DFT results

| Crystal | Symmetry | Functional | Remark | Energy relative to the ordered C2/m structure [meV atom⁻¹] |
|---|---|---|---|---|
| triclinic Ba₂Cu₂Cd₂Te₅ | P1 | HSE | doubtful: it includes the strain energy of another functional's geometry | 41.11 |